Calculated properties

| crystal | space group | case | method | result |
|---|---|---|---|---|
| triclinic WO3 | P-1 | interstitial Na | the study of a defect (r2SCAN, against HSE06's band edges) | defect's formation energy in mid-gap, under the growth that favours it -1.19 eV; mid-gap cost of interstitial Na from its element -3.87 eV |
| CaMg2As2 | No. 164 | lithium-for-magnesium substitution (Li(Mg)) | the study of a defect (r2SCAN, against HSE06's band edges) | defect's formation energy in mid-gap, under the growth that favours it -0.30 eV |
| monoclinic palladium diselenide | - | sodium interstitial defect (Na(i)) | the study of a defect (r2SCAN, against HSE06's band edges) | defect's formation energy in mid-gap, under the growth that favours it 1.22 eV; interstitial's formation energy in mid-gap, from its element -0.68 eV |
| Ba3Sc4O9 | R-3m | interstitial Ag | the study of a defect (r2SCAN, against HSE06's band edges) | defect's formation energy in mid-gap, under the growth that favours it 4.60 eV |
| SrAl2O4 | P63 | interstitial Zn | the study of a defect (r2SCAN, against HSE06's band edges) | defect's formation energy in mid-gap, under the growth that favours it 0.03 eV; interstitial's formation energy in mid-gap, from its element 0.03 eV |
| cubic zirconium tungstate | No. 198 | phosphorus interstitial defect (P(i)) | the study of a defect (r2SCAN, against HSE06's band edges) | defect's formation energy in mid-gap, under the growth that favours it 1.65 eV; interstitial's formation energy in mid-gap, from its element -1.48 eV |
| SbAs3Te6 | No. 11 | oxygen interstitial defect (O(i)) | the study of a defect (r2SCAN+rVV10, against HSE06's band edges) | defect's formation energy in mid-gap, under the growth that favours it 1.11 eV; interstitial's formation energy in mid-gap, from its element -1.10 eV |
| Tm2S3 | P21/m | Pb on Tm's site | the study of a defect (r2SCAN, against HSE06's band edges) | defect's formation energy in mid-gap, under the growth that favours it 0.94 eV |
| YMoN3 | No. 15 | vanadium-for-molybdenum substitution | the study of a defect (r2SCAN, against HSE06's band edges) | defect's formation energy in mid-gap, under the growth that favours it 1.19 eV; defect's formation energy in mid-gap on its cheapest site, under the growth that favours it 1.19 eV |
| Bi4O4Se3 | Amm2 | Al on Bi's site | the study of a defect (r2SCAN, against HSE06's band edges) | defect's formation energy in mid-gap, under the growth that favours it 2.11 eV |
| BaSr3Ti4O12 | I4mm | interstitial Ag | the study of a defect (r2SCAN, against HSE06's band edges) | defect's formation energy in mid-gap, under the growth that favours it 4.64 eV; interstitial's formation energy in mid-gap, from its element 4.64 eV |
| Ag2Al2Se3S | No. 5 | chromium-for-aluminum substitution (Cr(Al)) | the study of a defect (r2SCAN, against HSE06's band edges) | defect's formation energy in mid-gap, under the growth that favours it 1.19 eV; defect's formation energy in mid-gap on its cheapest site, under the growth that favours it 1.19 eV |
| cubic spinel AgIn5S8 | No. 216 | phosphorus-for-sulfur substitution (P(S)) | the study of a defect (r2SCAN, against HSE06's band edges) | defect's formation energy in mid-gap, under the growth that favours it 1.40 eV |
| Ga2Se5 | No. 12 | fluorine interstitial defect (F(i)) | the study of a defect (r2SCAN+rVV10, against HSE06's band edges) | defect's formation energy in mid-gap, under the growth that favours it 0.60 eV; interstitial's formation energy in mid-gap, from its element -2.75 eV |
| Li2TaNbO6 | No. 146 | zirconium-for-tantalum substitution (Zr(Ta)) | the study of a defect (r2SCAN, against HSE06's band edges, with one trapped carrier's self-interaction removed) | defect's formation energy in mid-gap, under the growth that favours it 0.56 eV |
| ordered Ga0.25Al0.75P | No. 215 | nickel-for-gallium substitution (Ni(Ga)) | the study of a defect (r2SCAN, against HSE06's band edges) | defect's formation energy in mid-gap, under the growth that favours it 1.86 eV |